First-principles data

With DFT (r2SCAN), we obtain for AlBaGaO₇Sb₂ (R3, rhombohedral) an average volume per atom of 17.7 Å³ per atom.

With PET-OMat-S (machine-learned potential), we obtain for ordered Rb₀.₅K₁.₅NaAs(112̄0) surface (P3m1, trigonal) (8.0 Å film) a surface energy γ of 0.26 J/m2.

With hybrid DFT (HSE06), we obtain for Sc3RuAg2 (P4/mmm) a density of states within about 0.2 eV of the Fermi energy of 0.480 states/eV per atom.

With hybrid DFT (HSE06), we obtain for Al₂Au₃(1 0 0) surface (Pnma, orthorhombic) (11.9 Å film) a density of states within about 0.2 eV of the Fermi energy of 0.278 states/eV per atom.